When the (001) facet of tetragonal BaO2 (t_film = 10.4 Å) is calculated with HSE06@PBE, the calculated Eg (direct) is 4.121 eV. We ran PBE on a Fe_{Pt} center (site 1 of 3) in a sheet of ordered PtS0.25Se1.75 (1 in every 8 substituted) and found that its cell length a is 6.402 Å, its lattice parameter b is 7.402 Å, its out-of-plane distance between the outermost atoms is 2.698 Å, its ⟨d⟩ from the doped site to its 6 NNs is 2.431 Å and its relative change in area per atom is -1.407 %.